Computed values

| Formula | Symmetry | Case | Method | Density of states within about 0.4 eV of the Fermi energy [states/eV per atom] |
|---|---|---|---|---|
| Cu₆InO₈Cl | No. 225 | - | vdW-DF2 | 0.477 |
| GaAl6P3As4 | P-1 | neutral P vacancy (site 2 of 2), 28-atom cell | DFT-r2SCAN | 0.182 |